Calculated properties

[r2SCAN+rVV10] short-circuited V(111)/wurtzite AlN(0001)/V(111) capacitor, tFE = 8 cation layers, V (bcc) strained to the FE, abrupt interfaces, single domain (remark: not checked against measurements; an electrode reconstructed): out-of-plane zero-field polarization of the structure at the film center, relative to the layered hexagonal phase = 134.7 μC/cm2, D at the film center = 134.1 μC/cm2, relative change in out-of-plane lattice spacing from bulk to film center at the same in-plane lattice = 0.1 %
[r2SCAN+rVV10] wurtzite-type Al₀.₆₇Sc₀.₃₃N(0001) capacitor with Ti-terminated TiN(111) electrodes at zero bias, 8 cation planes thick, ordered alloy with zigzag chains of the rarer cation, rock-salt TiN strained to fit the film, abrupt single-domain model, with Sc in place of all the outermost cations at its top interface, polarized away from the top interface (remark: not checked against measurements; the electrode is strained by up to 5.6%; carriers spilled into the film in r2SCAN+rVV10, so barriers and fields reflect a pinned band edge, not the interface): out-of-plane zero-field polarization of the structure at the film center, relative to the layered hexagonal phase = 118.6 μC/cm2, D at the film center = 125.9 μC/cm2
[r2SCAN+rVV10] (001)-oriented ferroelectric KNbO₃ film (P4mm) sandwiched between short-circuited nickel-terminated NiAl(001) electrodes, 16 cation planes thick, ending in NbO2 below and KO above, CsCl-type NiAl strained to fit the film, abrupt single-domain model, polarized toward the top interface, reached by spontaneous reversal from the opposite polarity (remark: not checked against measurements; carriers spilled into the film in r2SCAN+rVV10, so barriers and fields reflect a pinned band edge, not the interface): normal component of the zero-field polarisation for the structure at the film's mid-thickness = 35.8 μC/cm2